r²SCAN gives rhombohedral CsIn(SeO$_3$)$_2$ in R-3m a calculated band gap of 4.1 eV.
r²SCAN predicts that rhombohedral Pd$_9$B in R-3 has a calculated band gap of 0.0 eV.
r²SCAN predicts that cubic ZrCu$_4$In in F-43m has a calculated band gap of 0.0 eV.
optB86b-vdW gives hexagonal KAs$_4$O$_6$I in P6/mmm a calculated band gap of 2.5 eV.
r²SCAN predicts that cubic AlSi$_3$C$_4$ in P-43m has a calculated band gap of 0.0 eV.
r²SCAN+rVV10 predicts that tetragonal K$_2$PtF$_6$ (potassium hexafluoroplatinate) in P4$_2$/m has a calculated band gap of 3.3 eV.
HSE06 predicts that Li4OsH6 in R-3c has a calculated band gap of 4.0 eV.
Measurements on ZnAl2S4 (spinel, Fd-3m) find a band gap of 3.42 eV. HSE06 predicts that monoclinic ZnAl$_2$S$_4$ (zinc aluminum sulfide) in P2$_1$ has a calculated band gap of 3.8 eV.